Calculated properties

Q: What does r2SCAN+U and HSE06 give for FeSiP3O11 [R-3c]?
A: The wavenumber of the highest-lying longitudinal polar phonon is 1331 1/cm.

Q: What does r2SCAN + SOC give for hole transport in BiAgF4 [P4/mmm] (remark: The holes are so heavy that they may hop rather than move in bands, which the calculation assumes)?
A: The Seebeck coefficient α for a doping density of 1e+18/cm³ at 300 K is 806 μV K⁻¹, the Seebeck coefficient α for a doping density of 1e+19/cm³ at 300 K is 608 μV K⁻¹, the Seebeck coefficient α for a doping density of 1e+20/cm³ at 300 K is 411 μV K⁻¹ and the Seebeck coefficient α for a doping density of 1e+21/cm³ at 300 K is 225 μV K⁻¹.

Q: What does r2SCAN give for zircon (ZrSiO4)?
A: The hole polaron coupling constant α is 3.9 and the dimensionless Fröhlich coupling strength for conduction electrons is 4.7.

Q: What does r2SCAN+rVV10 give for VUBa3S6 [R-3c] (temp. 600 K)?
A: The lattice thermal conductivity (κ_l) along [100] is 0.90 W/m-K, the lattice thermal conductivity along the b axis is 0.90 W/m-K and the lattice thermal conductivity along the c axis is 1.2 W/m-K.

Q: What does r2SCAN + SOC give for hole transport in rhombohedral Ca3SiO5?
A: The Seebeck coefficient α for a doping density of 1e+18/cm³ at 900 K is 745 μV K⁻¹, the Seebeck coefficient α for a doping density of 1e+19/cm³ at 900 K is 546 μV K⁻¹, the Seebeck coefficient α for a doping density of 1e+20/cm³ at 900 K is 347 μV K⁻¹ and the Seebeck coefficient α for a doping density of 1e+21/cm³ at 900 K is 136 μV K⁻¹.

Q: What does r2SCAN + SOC give for SnCu2O3 [Imm2] (remark: The undoped crystal's own electrons and holes change the coefficient by 10 μV/K or more up to 10²¹ per cm³ at 300 K, up to 10²¹ at 600 K and up to 10²¹ at 900 K, and the second set's often at heavier doping and lower temperature too. Those values, of which some even have their sign reversed, hang on the overlap, and on giving electrons and holes the same relaxation time. r2SCAN can close a real gap. HSE06 gives these bands no gap)?
A: The intrinsic S_aa(300 K) is -18 μV K⁻¹, the intrinsic S_aa(600 K) is -19 μV K⁻¹, the intrinsic S_aa(900 K) is -29 μV K⁻¹, the Seebeck coefficient along b at zero doping and T = 300 K is 42 μV K⁻¹, the Seebeck coefficient along b at zero doping and T = 600 K is 34 μV K⁻¹ and the Seebeck coefficient along b at zero doping and T = 900 K is 23 μV K⁻¹.

Task: estimate the r2SCAN result for Ag2SrBaTe2F2 [P4mm].
Answer: high-frequency dielectric constant ε_∞ 5.68, lattice contribution to the static dielectric constant 7.73, real part of the refractive index 2.38, Δn 0.296, optical reflectivity at photon energies below E_g 0.167 and clamped-ion polarisability 27.9 Å³ per formula unit

Q: What does r2SCAN+rVV10 give for Ba2GeTe2S2 [P21/m]?
A: The mean on-site interatomic force constant (IFC) for Ba is 60 N/m, the mean on-site interatomic force constant (IFC) for Ge is 217 N/m, the mean on-site interatomic force constant (IFC) for Te is 73 N/m and the mean on-site interatomic force constant (IFC) for S is 115 N/m.